Calculations on P-3m1 Ta2C(01-11) on P63/mmc AgAlO2(10-10) with r2SCAN+rVV10 with HSE06 band edges (remark: this method failed a lab check: a barrier's change between two metals on one substrate) yield a Schottky barrier height for electrons of 0.51 eV and a Schottky barrier height for holes of 2.36 eV.